{"formula": "rock-salt lithium chloride", "xc": "GGA-PBEsol", "static k value": 11.4, "measured": "static permittivity = 11.05 (298 K, at 2 MHz)"}